Crystal & Space group & Functional & Result \\
\hline
NaBiP$_2$S$_6$ & P1 & r2SCAN & mean Bader basin volume (Na) 9.8 Å³; mean Bader basin volume (Bi) 22.2 Å³; mean Bader basin volume (P) 10.9 Å³; mean Bader basin volume (S) 29.0 Å³ \\
LaMnN$_2$ & Pmmn & r2SCAN & electron density of states mass 0.88 m_e; effective density of conduction states at 300 K 2.1e+19 per cm³; distance to the next conduction band of its spin 0.20 eV; hole mass 2.4 m_e; hole density of states mass 4.9 m_e; effective density of valence states at 300 K 2.7e+20 per cm³ \\
cubic Laves phase PuPt$_2$ & - & r2SCAN & reflectance (450 nm) 57 %; reflectance (550 nm) 56 %; reflectance (633 nm) 56 %; reflectance (650 nm) 57 % \\
NbIr$_3$Ga$_2$ & P4/mmm & r2SCAN & states at Fermi level with spin-orbit coupling 0.28 per eV per atom \\
YZn$_2$In$_2$ & I4/mmm & r2SCAN & interband ε2 (0.5 eV) 29; interband ε2 (0.75 eV) 25; interband ε2 (1 eV) 37; interband ε2 (1.25 eV) 32; interband ε2 (1.5 eV) 29; interband ε2 (2 eV) 29 \\
Bi$_2$O$_2$S & I4/mmm & r2SCAN & electron mass (in the ab plane) 0.18 m_e; electron mass (along c) 0.40 m_e \\
CsNaOs$_2$O$_8$ & P-3m1 & r2SCAN & distance to the next valence band of its spin 0.00 eV \\
IrPtGe$_2$ & P2$_1$/m & r2SCAN & resistivity times mean free path along worst axis 53.6 ×10⁻¹⁶ Ω m² \\
KCeMnTe3 & Cmcm & r2SCAN+rVV10 & formation energy -1.29 eV per atom \\
LaCrO4 & P21/c & r2SCAN+U & electrons per atom (filled shells, O 2p) 4.7; band centre from the valence band top (filled shells, O 2p) -3.97 eV \\
C10H13O11Pr & P-1 & r2SCAN+rVV10 & elastic constant (C11) 53.2 GPa; elastic constant (C12) 15.4 GPa; elastic constant (C13) 22.3 GPa; elastic constant (C22) 30.7 GPa; elastic constant (C23) 20.1 GPa; elastic constant (C33) 75.1 GPa \\
LiAg$_2$IBr$_6$ & P1 & r2SCAN+rVV10 & nearest neighbours (Li–Br) 2.55 Å; nearest neighbours (Ag–Br) 2.66 Å; nearest neighbours (I–Br) 2.68 Å \\